Computed values

Formula; Space group; System; Method; Remark; Result; experiment
Na2AgP; Cmcm; -; HSE06; -; calculated least direct gap 1.32 eV; -
Zr₆In₂N; No. 225; -; r2SCAN; -; volume 20.3 Å³/atom; -
La2W3O12; C2/c; (010) surface; r2SCAN; -; surface energy 0.49 J/m2; -
Ba₂YAg₅Se₆; No. 12; -; r2SCAN; -; volume 25.9 Å³/atom; -
Zr₄C₃O; No. 65; -; r2SCAN, with independent particles; -; "film's extinction coefficient k at 193 nm 1.81; film's refractive index n at 193 nm 2.25; thickness for an optical density of 3 at 193 nm 58 nm"; -
Zr₅Al₃N; No. 193; -; r2SCAN; -; "density 5.53 g/cm³; energy above competing phases 53 meV/atom; cohesive energy 5.68 eV/atom; states at Fermi level 0.63 per eV per atom"; -
kesterite Cu₂ZnSnSe₄; No. 82; -; Boltzmann equation in r2SCAN; without scattering by electrons; "ratio of the best direction's lattice thermal conductivity to the worst's at 300 K by the Boltzmann equation in r2SCAN 1.06; lattice thermal conductivity in its worst direction at 300 K by the Boltzmann equation in r2SCAN 7.03 W/(m K); mean lattice thermal conductivity at 300 K by the Boltzmann equation in r2SCAN 7.17 W/(m K)"; thermal conductivity = 3.2 W/(m K)
Cd₄TeSe₃; No. 215; -; AMSET without the carriers' screening of phonons (r2SCAN's bands fitted to HSE06's, with spin-orbit coupling); -; "mobility of electrons at 600 K by AMSET 188 cm²/(V s); peak power factor with electrons at 600 K by AMSET 3.9 μW/(cm K²); Seebeck coefficient with 10¹⁹ electrons per cm³ at 600 K by AMSET -135 μV/K; peak figure of merit with electrons at 600 K for an assumed lattice 0.20; mobility of electrons at 600 K by AMSET along the second-best axis 188 cm²/(V s); rate at which polar phonons scatter electrons in the pure crystal at 600 K 72.1 per ps"; -